Calculated properties

amorphous Ta50Ti30La20 oxide; r²SCAN+rVV10 (remark: a learned potential made the glass; this method failed its lab check; its conductivities tend to be low); Allen-Feldman thermal conductivity at 100 K 0.385 W/m·K; Allen-Feldman thermal conductivity at 150 K 0.531 W/m·K; Allen-Feldman thermal conductivity at 200 K 0.638 W/m·K; Allen-Feldman thermal conductivity at 250 K 0.716 W/m·K; Allen-Feldman thermal conductivity at 400 K 0.844 W/m·K; Allen-Feldman thermal conductivity at 500 K 0.885 W/m·K